Computed values

Q: What does ωB97X-D3(BJ) give for gaseous Co(CO)2(NO)(OH2) (name: aquadicarbonyl(nitrosyl)cobalt)?
A: The C-Co-O angle is 99 degrees and the N-Co-O angle is 111 degrees.